Calculated properties

Crystal & Symmetry & Theory & Remark & E_form [eV atom⁻¹] & experiment \\
\hline
LuOs2Si2 & I4/mmm & DFT (PBE) & doubtful: it includes the strain energy of another functional's geometry & -0.7 & - \\
rock-salt HfN & Fm-3m & DFT (PBE) & - & -1.8 & formation enthalpy -1.913 eV/atom (cubic) \\
B2 RhIn & - & MACE-MPA-0 (machine-learned potential) & - & -0.4 & - \\
HfTiV2O8 & C222 & DFT (PBE) & doubtful: it includes the strain energy of another functional's geometry & -2.8 & - \\